## orthorhombic Ba2Pd3 [Cmce, no. 64]
r2SCAN results
maximum ρλ over the transport axes: 62.0 ×10⁻¹⁶ Ω m²

## orthorhombic La4AgSn8 [Pmm2, no. 25]
r2SCAN results
maximum ρλ over the transport axes: 113 ×10⁻¹⁶ Ω m²

## hexagonal ScMn3Si2 [P6/mmm, no. 191]
r2SCAN results
maximum ρλ over the transport axes: 54.4 ×10⁻¹⁶ Ω m²

## hexagonal YCo4Al [P-6m2, no. 187]
r2SCAN results
maximum ρλ over the transport axes: 13.6 ×10⁻¹⁶ Ω m²
transport spin polarization Pt: 50 %

## monoclinic AuInSb2 [P2/m, no. 10]
r2SCAN+rVV10 results
maximum ρλ over the transport axes: 21.8 ×10⁻¹⁶ Ω m²

## monoclinic Ni5Rh2Cu2 [C2/m, no. 12]
r2SCAN results
maximum ρλ over the transport axes: 11.7 ×10⁻¹⁶ Ω m²
transport spin polarization Pt: 58 %

## Ti3Pd4As4 [Pm]
r2SCAN results
maximum ρλ over the transport axes: 186 ×10⁻¹⁶ Ω m²

## tetragonal Cu6AlSi [P4/mmm, no. 123]
r2SCAN results
maximum ρλ over the transport axes: 10.0 ×10⁻¹⁶ Ω m²

## monoclinic ZrBi2 [C2/m, no. 12]
r2SCAN+rVV10 results
maximum ρλ over the transport axes: 50.2 ×10⁻¹⁶ Ω m²

## tetragonal LaAuZn2Ge [I4mm, no. 107]
r2SCAN results
maximum ρλ over the transport axes: 18.3 ×10⁻¹⁶ Ω m²

## tetragonal HfWMn2 [P4/mmm, no. 123]
r2SCAN results
maximum ρλ over the transport axes: 18.0 ×10⁻¹⁶ Ω m²

## orthorhombic Ca2RhPtP2 [Pmc2_1, no. 26]
r2SCAN results
maximum ρλ over the transport axes: 32.7 ×10⁻¹⁶ Ω m²

## rhombohedral Mg2In2Ga15 [R-3m, no. 166]
r2SCAN results
maximum ρλ over the transport axes: 14.0 ×10⁻¹⁶ Ω m²

## rhombohedral Mg4Pd2CuAg [R-3m, no. 166]
r2SCAN results
maximum ρλ over the transport axes: 9.06 ×10⁻¹⁶ Ω m²

## tetragonal LaPd7As2 [I4/mmm, no. 139]
r2SCAN results
maximum ρλ over the transport axes: 31.3 ×10⁻¹⁶ Ω m²

## YRhP [I41md]
r2SCAN results
maximum ρλ over the transport axes: 28.5 ×10⁻¹⁶ Ω m²